(2×1)-reconstructed Si(100) surface with each dimer capped by one OH and one H and all OH on the same side of the row, band of the Si-H stretch of SiH bonded to three Si (2 modes per cell) at the reacting site before the step O-H* + MoO2Cl2 → O-MoO2Cl* + HCl, 1.2 nm² cell
functional: PBEsol
mean internuclear distance r of the bonds taking part in the stretch: 1.507 angstrom

interstitial H near the Si(111)/SiO2 interface, 2.5 Å into the Si from interface 2, bonded to 2 Si at charge +1, bonded to 1 Si at charge -1
functional: r2SCAN
remark: one site in one model; shallow levels aren't counted
q(EF = E_VBM), Si: 1 e
defect charge state with the Fermi level at the Si conduction band edge: -1 e

gas-phase ion-pair formation e⁻ + Co(CO)(NO)(SMe2) → Co(CO)(NO)⁻ + Me2S⁺ + e⁻
functional: B2GP-PLYP-D3(BJ)//ωB97X-D3(BJ)
remark: not checked against measurements
thermochemical onset at 0 K: 8.55 eV

wurtzite AlN with Zn on 8.33% of the cation sites and Zr on 8.33% of the cation sites, (0001) film at +2% biaxial strain, one quasi-random Al40Zn4Zr4N48 cell
functional: r²SCAN+rVV10
remark: not checked against measurements
piezoelectrically stiffened longitudinal sound velocity along the c axis: 9.23 km/s